BaSi7P10 (P1) was studied in hybrid DFT (HSE06) (remark: doubtful: it includes the strain energy of another functional's geometry), where its formation energy equals -0.3 eV/atom.
Within DFT (r2SCAN), Ba8AuN2 (C2/m) (remark: doubtful) is found to have a formation energy of -0.5 eV/atom.
Sr2CaYMg8Pt4 (Cm, #8) was studied in rev-vdW-DF2 (remark: doubtful: it includes the strain energy of another functional's geometry), where its formation energy equals -0.6 eV/atom.
TaFeGe (P63mc) was studied in hybrid DFT (HSE06) (remark: doubtful: it includes the strain energy of another functional's geometry), where its formation energy equals -0.1 eV/atom.
Sc2HfGa (P4/mmm, #123) was studied in r²SCAN+SOC, where its formation energy equals -0.3 eV/atom.
Mg2Au3Ag2Hg2 (Cm, #8) was studied in r²SCAN-L (remark: doubtful: it includes the strain energy of another functional's geometry), where its formation energy equals -0.2 eV/atom.
Ti2Pt3Zn2 (R-3m, #166) was studied in DFT (r2SCAN), where its formation energy equals -0.8 eV/atom.
Pt7Zn2 (P-31m, #162) was studied in DFT-PBEsol, where its formation energy equals -0.3 eV/atom.